Computed values

Q: What does vdW-DF-cx give for a neutral W vacancy (V_W) (site 2 of 2) in C5Ta2W3 [P-6m2, #187] (simulation box of 40 atoms)?
A: The DOS near E_F (about ±0.4 eV) is 0.439 states/eV per atom.